Calculated properties

According to r²SCAN, a pair made of substitutional tin and a fluorine interstitial defect (Sn(Ge)–Fᵢ) in α-germanium (at the experimental lattice parameters, charge state +1) (remark: such values missed their lab check; one k-point can split like atoms by about 0.3 eV) has an initial-state contribution to the Ge 2p XPS binding-energy shift from the pristine crystal, averaged over 2 atoms 4.0 Å from the defect centre of 0.25 eV, an initial-state Ge 2p ΔBE referenced to the defect-free host (1 atom, distance to defect center 4.3 Å, algebraic minimum over 2 nonequivalent sites at that distance) of 0.11 eV, an initial-state ΔEB(Ge 2p) w.r.t. perfect crystal (one atom at r = 4.3 Å from defect center, higher-valued of 2 site types at this r) of 0.27 eV, a mean Ge 2p BE shift vs. defect-free bulk in the initial-state approximation (2 atoms 4.4 Å from the defect centre, lower-valued of 2 groups at this distance) of 0.21 eV, an initial-state ΔEB(Ge 2p) w.r.t. perfect crystal (one atom at r = 4.4 Å from defect center, higher-valued of 2 site types at this r) of 0.26 eV and an initial-state chemical shift of the germanium 2p binding energy for one atom 4.5 Å from the centre of the defect, referenced to the perfect lattice of 0.25 eV.